In the lab, CuInTe2 (I-42d) shows a band gap of 0.95 eV (chalcopyrite, 298 K). Within HSEsol, chalcopyrite copper indium ditelluride is found to have a calculated bandgap of 1.05 eV.
A dilute Ge solute in Zr2GaC (P63/mmc) was studied in r2SCAN, where its enthalpy of solution of Ge substituting for C equals 1.28 eV, its heat of solution of germanium on the carbon sublattice at the solubility limit equals 2.66 eV and its relaxation volume of Ge on the C site equals 15.2 Å^3.